First-principles data

amorphous form of InGaZnO$_4$, H atom (neighbours Zn at 1.66 Å (which has 3 O), Ga at 1.71 Å (3 O); nearest O at 2.71 and 2.80 Å) at an O vacancy holding one H (charge -1; as H on metal; the missing O was bonded to 1 Ga and 2 Zn; nearest metals Ga at 1.8 Å, Zn at 2.1 Å, In at 2.5 Å, Zn at 3.0 Å and Zn at 3.4 Å)
functional: r²SCAN
remark: such values missed their lab check, which had only other elements; a learned potential made the glass; metals trap two of the electrons, and in HSE06 such forms are almost never as stable as charge +1; includes a lasting rearrangement of the glass
quadrupolar coupling C_Q(²H): 0.069 MHz
quadrupolar asymmetry parameter η$_Q$: 0.34